First-principles data

Crystal & Space group & System & Functional & Remark & Result & experimental value \\
\hline
C₆H₂₁GaN₃P & Cc & - & rVV10 & - & mean distance from the Ga site to its 3 nearest neighbours 1.581 Å & - \\
CSiTi₃ & Pm3̄m & - & DFT-PBEsol & - & formation energy -0.67 eV/atom & - \\
Sc5Co4In & P4/mmm & - & DFT (LDA) & doubtful; without LO-TO splitting & highest zone-center phonon 318 cm-1 & - \\
Co₄Ga₃InLa₂ & P4̄m2 & ε_[001] = +0.5%, uniaxial & DFT-r2SCAN & - & lattice constant a 4.198 Å; lattice constant c 10.06 Å; density 7.842 g/cm³; mean distance to the nearest neighbour 2.582 Å; shortest distance from La to its first shell of neighbours 3.140 Å; longest distance from La to its first shell of neighbours 3.474 Å & - \\
Ba₂HfSe₄ & I4/mmm & - & PET-MAD-S 1.6 (machine-learned potential) & - & lowest optical phonon at the zone centre (negative if imaginary) 42.94 cm⁻¹ & - \\
AlCuSe₂ & P6₃/mmc & - & M06-2X & - & calculated band gap 4.00 eV & AlCuSe2 (I-42d): band gap 2.67 eV (direct) \\
Cu4Si & I4/m & +0.5% uniaxial strain along [110] & rVV10 & - & density of states within about 0.2 eV of the Fermi level 0.255 states/eV per atom & - \\
Nb & - & [110], [001] shear strain component = +3.6% & GFN1-xTB (tight binding) & - & energy relative to the unstrained cell 2.669 meV/atom; shear stress 1.400 GPa & - \\
F₆NbSr & Fm3̄m & - & PET-MAD-S 1.6 (machine-learned potential) & - & shear modulus (Hill average) 15.24 GPa; Young's modulus (Hill average) 41.44 GPa; elastic constant C11 130.1 GPa; elastic constant C12 8.52 GPa; elastic constant C44 2.78 GPa; Poisson's ratio (Hill average) 0.359 & - \\
HfS₃ & Cmcm & ε_biax = +2% in the (010) plane & HSE06+D3 & - & longest distance from S to its first shell of neighbours 2.734 Å; strain normal to the (010) plane -0.863 % & - \\
AlGaN₄Y₂ & C2/m & - & DFT-PBEsol & - & shear modulus (Hill average) 75.69 GPa; Young's modulus (Hill average) 200.8 GPa; Poisson's ratio (Hill average) 0.326; longitudinal speed of sound in a polycrystal 7.025 km/s; transverse speed of sound in a polycrystal 3.568 km/s & - \\
Rb2Na3Br5 & C2/m & -1% uniaxial strain along [001] & DFT-r2SCAN & - & volume 32.4 Å³/atom & - \\
Pt₂S₃ & R3̄m & - & GFN1-xTB (tight binding) & - & density of states within about 0.2 eV of the Fermi level 0.261 states/eV per atom & - \\
MnNb₆Tl & Pm3̄ & - & DFT-HSE06 & - & density of states within about 0.2 eV of the Fermi level 0.511 states/eV per atom & - \\
Ag₃S₄TlZr & P4̄3m & ε_biax = +0.5% in the (001) plane & DD-PBE0 & - & calculated band gap 3.07 eV & - \\
WReS2Te2 & Cm & - & r2SCAN+D3(BJ)-ATM & - & density of states within about 0.4 eV of the Fermi level 0.183 states/eV per atom & - \\